Computed values

Calculations on the C–P complex (C_i–P_C) in cubic diamond (C) with HSE06 (remark: shallow levels aren't counted) yield a highest stable charge of 2 e.